{"compound": "BiCrGeO5", "space_group": "P-1", "method": "r²SCAN+U shifted to the HSE06 gap", "RI at 589 nm (vibration direction 51° from a)": 2.20, "n at 589 nm along the indicatrix axis 37° from the crystallographic c axis": 2.22, "refractive index at 589 nm for light polarized at 37° to b": 2.26}
{"compound": "Ba3AlBi3", "space_group": "Cmce, orthorhombic", "method": "r²SCAN+rVV10 shifted to the HSE06 gap", "refractive index along the a axis at 589 nm": 3.64, "refractive index n along [010] at λ = 589 nm": 3.86, "refractive index n_c at 589 nm": 3.78}
{"compound": "CsZr2(AsO4)3", "space_group": "R-3c, rhombohedral", "method": "r²SCAN shifted to the HSE06 gap", "refractive index at 589 nm (E ⊥ c)": 1.73, "refractive index n_c at 589 nm": 1.77}
{"compound": "Ba2HgZnO2Se2", "space_group": "P3m1", "method": "r²SCAN shifted to the HSE06 gap", "refractive index at 589 nm (E ⊥ c)": 2.77, "refractive index n_c at 589 nm": 2.32}
{"compound": "GaPCl", "space_group": "R-3m, rhombohedral", "method": "r²SCAN+rVV10 shifted to the HSE06 gap", "refractive index at 589 nm (E ⊥ c)": 2.55, "refractive index n_c at 589 nm": 2.50}
{"compound": "CuCrHfS4", "space_group": "P2, monoclinic", "method": "r²SCAN shifted to the HSE06 gap", "RI at 589 nm (vibration direction 47° from a)": 3.81, "refractive index n along [010] at λ = 589 nm": 3.95, "n at 589 nm along the indicatrix axis 40° from the crystallographic c axis": 4.67}
{"compound": "Ti3AtCl7", "space_group": "Cm, monoclinic", "method": "r²SCAN+U+rVV10 shifted to the HSE06 gap", "refractive index n along [010] at λ = 589 nm": 1.45, "refractive index n_c at 589 nm": 2.07, "refractive index at 589 nm normal to the bc plane": 2.21}
{"compound": "K6PuO6", "space_group": "R-3, rhombohedral", "method": "r²SCAN shifted to the HSE06 gap", "refractive index at 589 nm (E ⊥ c)": 1.81, "refractive index n_c at 589 nm": 1.80}
{"compound": "K2ScIO6", "space_group": "R-3m", "method": "r²SCAN shifted to the HSE06 gap", "refractive index at 589 nm (E ⊥ c)": 1.81, "refractive index n_c at 589 nm": 1.87}
{"compound": "PbBe2(PO4)2", "space_group": "P2_1/c, monoclinic", "method": "r²SCAN shifted to the HSE06 gap + SOC", "n at 589 nm along the indicatrix axis 15° from the crystallographic c axis": 1.75, "refractive index n along [010] at λ = 589 nm": 1.76, "RI at 589 nm (vibration direction 15° from a)": 1.77}
{"compound": "K17Fe5O16", "space_group": "Cm, monoclinic", "method": "r²SCAN+U shifted to the HSE06 gap", "n at 589 nm along the indicatrix axis 5° from the crystallographic c axis": 1.76, "refractive index n along [010] at λ = 589 nm": 1.77, "refractive index at 589 nm nearly normal to the bc plane": 1.78}
{"compound": "SnW2O8", "space_group": "P2/c, monoclinic", "method": "r²SCAN shifted to the HSE06 gap", "refractive index n along [010] at λ = 589 nm": 2.16, "n (λ = 589 nm, E nearly ⊥ ab)": 2.22, "RI at 589 nm (vibration direction 3° from a)": 2.22}
{"compound": "C2H8AsNO3", "space_group": "P21", "method": "r²SCAN+rVV10 shifted to the HSE06 gap", "refractive index n along [010] at λ = 589 nm": 1.67, "n (λ = 589 nm, E nearly ⊥ ab)": 1.68, "RI at 589 nm (vibration direction 5° from a)": 1.70}
{"compound": "LiCuF5", "space_group": "C2/c, monoclinic", "method": "r²SCAN shifted to the HSE06 gap", "refractive index n along [010] at λ = 589 nm": 2.00, "n at 589 nm along the indicatrix axis 31° from the crystallographic c axis": 2.09, "RI at 589 nm (vibration direction 58° from a)": 4.80}
{"compound": "CsMn4O8", "space_group": "C2/m, monoclinic", "method": "r²SCAN+U shifted to the HSE06 gap", "n (λ = 589 nm, E nearly ⊥ ab)": 1.84, "RI at 589 nm (vibration direction 5° from a)": 2.32, "refractive index n along [010] at λ = 589 nm": 2.38}
{"compound": "RbLi2VSe4", "space_group": "I-42m, tetragonal", "method": "r²SCAN+rVV10 shifted to the HSE06 gap", "refractive index at 589 nm (E ⊥ c)": 3.18, "refractive index n_c at 589 nm": 3.20}